* NaCaAlF6 (space group P321): DFT-r2SCAN abs(C_Q) for Ca 0.983 MHz, maximum calcium nuclear quadrupole resonance (NQR) frequency 0.210 MHz